Computed values

orthorhombic Be1 Ge1 P4 Sn1 Zn1 [Ama2]
functional: PET-MAD-S 1.6 (machine-learned potential)
formation enthalpy: -0.25 eV per atom

UPdGa [P-62m]
functional: HSE06
remark: doubtful: it includes the strain energy of another functional's geometry
formation enthalpy: -0.81 eV per atom

β-TiPt
functional: PBEsol
formation enthalpy: -0.78 eV per atom

rhombohedral Ag3 Pd2 [R3̄m]
functional: SevenNet-l3i5 (machine-learned potential)
formation enthalpy: -0.03 eV per atom